With DFT-PBEsol, we obtain for Hf_Y in P3Pd6Y2 in No. 157 (site fraction 1/6) a density of states within about 0.4 eV of the Fermi energy of 0.434 states/eV per atom.

Calculations on Fe_Ru (site 1 of 2) in Ba4LaO12Ru3 in No. 12 (site fraction 1/6) with hybrid DFT (HSE06) yield a density of states within about 0.4 eV of the Fermi energy of 0.015 states/eV per atom, a net spin magnetisation per cell of 12 μB and a largest atomic spin magnetic moment of 1.779 μB.

With mBEEF, we obtain for AuCuNi2Te8 in No. 12 (remark: doubtful: it includes the strain energy of another functional's geometry) an enthalpy of formation of -0.16 eV per atom.

Calculations on SSe3V3 in No. 8 with MS-PBEl (remark: doubtful: it includes the strain energy of another functional's geometry) yield a mixing enthalpy with respect to C2/m V3Se4 and C2/m V3S4 of -108.1 meV per atom.

With DFT (r2SCAN), we obtain for Zn_Pt (site 1 of 3) in Ba2Ga3Pt4Sb in No. 21 (site fraction 1/12) an a of 6.525 Å, a cell parameter along the b axis of 6.539 Å, a unit cell dimension c of 10.24 Å, a mean distance between the dopant and its 4 nearest neighbours of 2.637 Å and a relative change in volume per atom of 0.424 %.

Calculations on V_B× in BCaRu in No. 129 (24-atom supercell) with DFT (r2SCAN) yield an average nearest-neighbor outward relaxation at the defect site of 0.034 Å and a maximum host-atom displacement of 0.063 Å.

With hybrid DFT (HSE06), we obtain for the (110) surface of Y3ScIr4 in P4/mmm (6.9 Å film) a calculated Eg of 0.00 eV.

Calculations on a 2H-AlP(11-20) slab (film thickness 15.4 Å) with HSE06@PBE yield a VBM depth below vacuum of 6.13 eV.